At the r2SCAN meta-GGA level, an H on metal at an O vacancy holding one H (charge -1; with two electrons trapped on metals) in amorphous In-Ga-Zn oxide (In:Ga:Zn = 3:2:1) (remark: such values missed their lab check, which had only other elements; a learned potential made the glass; most sites may ionize in a larger cell; some sites include a lasting rearrangement of the glass; most sites are probably less stable than at charge +1) shows a site-averaged ²H quadrupolar coupling magnitude abs(C_Q) over 5 sites bonded to 1 In of 0.058 MHz, a site-averaged ²H quadrupolar coupling magnitude abs(C_Q) over 5 sites bonded to 2 In of 0.054 MHz and a ²H NQCC magnitude abs(C_Q), averaged over the 4 sites where it is bonded to 1 In and 1 Ga of 0.072 MHz.

According to HSE06 on r²SCAN geometries, a hydroxyl's H at interstitial H (charge +1) in a-InGaZnO (In:Ga:Zn = 5:1:6) (remark: such values missed their lab check, which had only other elements; a learned potential made the glass; some sites aren't minima in HSE06; some sites include a lasting rearrangement of the glass) has an average absolute value of C_Q(²H) across the 8 O–H sites whose O has 1 In and 2 Zn bonded neighbors of 0.231 MHz.

At the LAK on r²SCAN geometries level, an H on metal at interstitial H (charge -1) in a-InGaZnO (In:Ga:Zn = 1:3:6) (remark: such values missed their lab check, which had only other elements; a learned potential made the glass; some sites include a lasting rearrangement of the glass; most sites probably have a lower form) shows an absolute ²H quadrupole coupling constant C_Q, averaged over 32 sites of 0.061 MHz, a ²H C_Q magnitude (min. of 32 sites) of 0.037 MHz, a highest absolute value of C_Q(²H) across 32 sites of 0.080 MHz, a 1σ scatter of absolute ²H C_Q values over 32 sites of 0.014 MHz, a ²H NQCC magnitude abs(C_Q), averaged over the 6 sites where it is bonded to 1 Ga and 1 Zn of 0.062 MHz and a ²H NQCC magnitude abs(C_Q), averaged over the 4 sites where it is bonded to 1 In and 1 Zn of 0.068 MHz.